DFT results

cadmium iodide [P-3m1, trigonal], freestanding sheet, 4-layer-thick film by DFT (LDA) -> ionization potential 6.5 eV